monoclinic hafnium oxide (P21/c, monoclinic), Cu-on-Hf substitution (Cu_Hf), total magnetic moment 1 μB for q = 0 and 2 μB for q = -1, metastable configuration at q = 0 by r2SCAN (remark: the same atoms are lower as another defect; may be a broken-symmetry spin state; the spin is unsure; this method missed its lab check) => charge-state transition level (0/1-) referenced to the VBM 0.07 eV, charge-state transition level (0/1-) under the CBM 4.51 eV